Simulation summary

Within B1WC, LiYbO2 in I41/amd (remark: 4f levels left out) is found to have a computed minimum direct energy gap of 6.013 eV.
BeMg3Te4 in P-4m2 was studied in HSE06, where its computed minimum direct energy gap equals 3.167 eV.
Within r2SCAN, KLi2LaI6 in R3 is found to have a computed minimum direct energy gap of 3.502 eV.
Within B1WC, C7H9N in C2/c (at 1.5 GPa) is found to have a computed minimum direct energy gap of 4.958 eV.